Calculated properties

Calculations on the aqueous-phase complexation reaction Ru(OH)₄(H₂O)₂ + C₅H₈O₂ ⇌ Ru(C₅H₇O₂)(OH)₃(H₂O) + 2 H₂O (ligand, in any protonation state: acetylacetonate) with ωB97M-V/SMD//B3LYP-D4 with no outer waters (remark: not checked against measurements, and ωB97M-V/SMD's mean absolute error on binding constants is 9.3 log units) yield a log K at 25 °C of 8.0 and a standard Gibbs free energy of reaction at 25 °C of -45.7 kJ mol⁻¹.
Calculations on the complexation of aqueous [RuO(OH)₄] by H₃PO₄ to form [RuO₂(H₂PO₄)(OH)(H₂O)] with loss of H₂O (ligand, in any protonation state: phosphate) with ωB97M-V/SMD//B3LYP-D4 with 12 explicit outer waters plus a DLPNO-CCSD(T) correction found without them (remark: not checked against measurements, and ωB97M-V/SMD's mean absolute error on binding constants is 2.5 log units; a structure keeps a stray imaginary mode; a closed shell was kept, though an open one is lower) yield a log K at 25 °C of 5.7.
Calculations on the aqueous-phase ligand substitution step [TiO(H₃PO₄)(H₂O)₄]²⁺ + H₃PO₄ ⇄ [Ti(H₂PO₄)(H₃PO₄)(OH)(H₂O)₃]²⁺ + H₂O (ligand, in any protonation state: phosphate) with ωB97M-V/C-PCM//B3LYP-D4 with no outer waters (remark: not checked against measurements, and ωB97M-V/SMD's mean absolute error on binding constants is 9.3 log units) yield a log K at 25 °C of 5.6.
With ωB97M-V/C-PCM//B3LYP-D4 with no outer waters, we obtain for the reaction [Hf(OH)₂(H₂O)₆]²⁺ + C₄H₆O₅ ⇌ [Hf(C₄H₄O₅)(H₂O)₅]²⁺ + 3 H₂O in aqueous solution (ligand, in any protonation state: L-malate) (remark: not checked against measurements, and ωB97M-V/SMD's mean absolute error on binding constants is 9.3 log units) a log K at 25 °C of 6.6.
Calculations on the solution-phase exchange [SiO(OH)₃]⁻ + C₆H₆O ⇄ [SiO(C₆H₅O)(OH)₂]⁻ + H₂O (solvent: water) (ligand, in any protonation state: phenolate) with r²SCAN-D4/SMD//B3LYP-D4 with no outer waters (remark: not checked against measurements, and ωB97M-V/SMD's mean absolute error on binding constants is 9.3 log units) yield a log K at 25 °C of -2.8.
Calculations on the aqueous equilibrium [TaO(OH)4(H2O)]⁻ + C6H6O3 ⇌ [TaO(C6H5O3)(OH)3]⁻ + 2 H2O (ligand, in any protonation state: maltolate) with DLPNO-CCSD(T)/CBS//B3LYP-D4 plus ωB97M-V/SMD solvation with no outer waters (remark: not checked against measurements, and ωB97M-V/SMD's mean absolute error on binding constants is 9.3 log units) yield a log K at 25 °C of 9.0.
With PBE0-D3(BJ)/SMD//B3LYP-D4 with 12 explicit outer waters, we obtain for the aqueous reaction [Ge(C₂O₄)(OH)₃(H₂O)]⁻ + C₂H₂O₄ → [Ge(C₂O₄)₂(OH)(H₂O)]⁻ + 2 H₂O (ligand, in any protonation state: oxalate) (remark: not checked against measurements, and ωB97M-V/SMD's mean absolute error on binding constants is 2.5 log units) a log K at 25 °C of 6.3.
With r²SCAN-D4/SMD//B3LYP-D4 with 12 explicit outer waters, we obtain for the aqueous equilibrium [As(HPO4)(OH)4]⁻ + H3PO4 ⇌ [As(H2PO4)2(OH)4]⁻ (ligand, in any protonation state: phosphate) (remark: not checked against measurements, and ωB97M-V/SMD's mean absolute error on binding constants is 2.5 log units) a log K at 25 °C of -5.0.
With r²SCAN-D4/SMD//B3LYP-D4 with 12 explicit outer waters, we obtain for the complexation of aqueous [Pt(OH)₄(H₂O)₂] by NH₃ to form [Pt(NH₃)(OH)₄(H₂O)] with loss of H₂O (remark: not checked against measurements, and ωB97M-V/SMD's mean absolute error on binding constants is 2.5 log units) a log K at 25 °C of 11.6.
Calculations on the complexation of aqueous [Pt(OH)₄(H₂O)₂] by CH₃N₅ to form [Pt(CH₃N₅)(OH)₄(H₂O)] with loss of H₂O (ligand, in any protonation state: 5-aminotetrazolate) with PBE0-D3(BJ)/SMD//B3LYP-D4 with no outer waters (remark: not checked against measurements, and ωB97M-V/SMD's mean absolute error on binding constants is 9.3 log units) yield a log K at 25 °C of 9.2.
Calculations on the aqueous-phase complexation reaction Sb(OH)₃ + C₁₀H₁₆N₂O₈ ⇌ Sb(C₁₀H₁₃N₂O₈) + 3 H₂O (ligand, in any protonation state: ethylenediaminetetraacetate) with ωB97M-V/C-PCM//B3LYP-D4 with no outer waters (remark: not checked against measurements, and ωB97M-V/SMD's mean absolute error on binding constants is 9.3 log units) yield a log K at 25 °C of 17.6.
Calculations on the complexation of aqueous [NbO(C₂H₄NO₂)(OH)₂(H₂O)] by C₂H₅NO₂ to form [NbO(C₂H₄NO₂)(C₂H₅NO₂)(OH)₂] with loss of H₂O (ligand, in any protonation state: glycinate) with ωB97M-V/SMD//B3LYP-D4 with no outer waters (remark: not checked against measurements, and ωB97M-V/SMD's mean absolute error on binding constants is 9.3 log units) yield a log K at 25 °C of 1.0 and a standard Gibbs free energy of reaction at 25 °C of -5.5 kJ mol⁻¹.
With ωB97M-V/SMD//B3LYP-D4 with 12 explicit outer waters, we obtain for the aqueous equilibrium [Sn(H3SiO4)(OH)3(H2O)2] + H4SiO4 ⇌ [Sn(H3SiO4)2(OH)2(H2O)2] + H2O (ligand, in any protonation state: silicate) (remark: not checked against measurements, and ωB97M-V/SMD's mean absolute error on binding constants is 2.5 log units) a log K at 25 °C of 3.2 and a standard Gibbs free energy of reaction at 25 °C of -18.5 kJ mol⁻¹.
Calculations on the reaction of [Pt(OH)₄(H₂O)₂] with NO₃⁻ and H⁺ in water to give [Pt(NO₃)(OH)₃(H₂O)₂] and H₂O (ligand, in any protonation state: nitrate) with PBE0-D3(BJ)/SMD//B3LYP-D4 with 12 explicit outer waters (remark: not checked against measurements, and ωB97M-V/SMD's mean absolute error on binding constants is 2.5 log units) yield a log K at 25 °C of 2.4.
Calculations on the aqueous equilibrium [WO4]²⁻ + C4H6O5 ⇌ [WO2(C4H3O5)(OH)]²⁻ + H2O (ligand, in any protonation state: L-malate) with PBE0-D3(BJ)/SMD//B3LYP-D4 with no outer waters (remark: not checked against measurements, and ωB97M-V/SMD's mean absolute error on binding constants is 9.3 log units) yield a log K at 25 °C of 13.7.
With PBE0-D3(BJ)/SMD//B3LYP-D4 with no outer waters, we obtain for the aqueous reaction [As(C₆H₄O₂)(OH)₄]⁻ + C₆H₆O₂ → [As(C₆H₄O₂)₂(OH)₂]⁻ + 2 H₂O (ligand, in any protonation state: catecholate) (remark: not checked against measurements, and ωB97M-V/SMD's mean absolute error on binding constants is 9.3 log units) a log K at 25 °C of 6.3.
Calculations on the aqueous-phase complexation reaction Zr(OH)₄(H₂O)₂ + C₅H₉NO₂ ⇌ Zr(C₅H₈NO₂)(OH)₃(H₂O) + 2 H₂O (ligand, in any protonation state: L-prolinate) with PBE0-D3(BJ)/SMD//B3LYP-D4 with 12 explicit outer waters (remark: not checked against measurements, and ωB97M-V/SMD's mean absolute error on binding constants is 2.5 log units) yield a log K at 25 °C of 1.1.
With PBE0-D3(BJ)/SMD//B3LYP-D4 with no outer waters, we obtain for the complexation of aqueous [Zr(OH)₄(H₂O)₂] by C₆H₆O to form [Zr(C₆H₅O)(OH)₃(H₂O)₂] with loss of H₂O (ligand, in any protonation state: phenolate) (remark: not checked against measurements, and ωB97M-V/SMD's mean absolute error on binding constants is 9.3 log units) a log K at 25 °C of 2.7.
With PBE0-D3(BJ)/SMD//B3LYP-D4 with no outer waters, we obtain for the aqueous-phase complexation reaction WO(OH)₃(H₂O)₂ + C₆H₈O₇ ⇌ WO(C₆H₆O₇)(OH)(H₂O) + 3 H₂O (ligand, in any protonation state: citrate) (remark: not checked against measurements, and ωB97M-V/SMD's mean absolute error on binding constants is 9.3 log units) a log K at 25 °C of 9.2.
With ωB97M-V/SMD//B3LYP-D4 with no outer waters, we obtain for the aqueous-phase complexation reaction Ru(OH)₄(H₂O)₂ + C₂H₅NO₂ ⇌ Ru(C₂H₄NO₂)(OH)₃(H₂O) + 2 H₂O (ligand, in any protonation state: glycinate) (remark: not checked against measurements, and ωB97M-V/SMD's mean absolute error on binding constants is 9.3 log units) a log K at 25 °C of 12.0 and a standard Gibbs free energy of reaction at 25 °C of -68.6 kJ mol⁻¹.
With ωB97M-V/SMD//B3LYP-D4 with no outer waters, we obtain for the aqueous equilibrium [WO4]²⁻ + C2H6O2 ⇌ [WO3(C2H4O2)(H2O)]²⁻ (ligand, in any protonation state: ethylene glycol) (remark: not checked against measurements, and ωB97M-V/SMD's mean absolute error on binding constants is 9.3 log units) a log K at 25 °C of -6.4 and a standard Gibbs free energy of reaction at 25 °C of 36.3 kJ mol⁻¹.
With r²SCAN-D4/SMD//B3LYP-D4 with 12 explicit outer waters, we obtain for the solution-phase exchange [Ge(C₆H₄O₂)(OH)₃]⁻ + C₆H₆O₂ ⇄ [Ge(C₆H₄O₂)₂(OH)(H₂O)]⁻ + H₂O (solvent: water) (ligand, in any protonation state: catecholate) (remark: not checked against measurements, and ωB97M-V/SMD's mean absolute error on binding constants is 2.5 log units) a log K at 25 °C of 7.6.
With ωB97M-V/SMD//B3LYP-D4 with no outer waters, we obtain for the aqueous equilibrium [Ge(C2O4)2(OH)2]²⁻ + C2H2O4 ⇌ [Ge(C2O4)3]²⁻ + 2 H2O (ligand, in any protonation state: oxalate) (remark: not checked against measurements, and ωB97M-V/SMD's mean absolute error on binding constants is 9.3 log units) a log K at 25 °C of 8.6 and a standard Gibbs free energy of reaction at 25 °C of -49.2 kJ mol⁻¹.
With ωB97M-V/C-PCM//B3LYP-D4 with no outer waters, we obtain for the ligand exchange [VO₂(H₃PO₄)(H₂O)₃]⁺ + H₃PO₄ → [VO(H₂PO₄)(H₃PO₄)(OH)(H₂O)₂]⁺ + H₂O in water (ligand, in any protonation state: phosphate) (remark: not checked against measurements, and ωB97M-V/SMD's mean absolute error on binding constants is 9.3 log units) a log K at 25 °C of 5.4.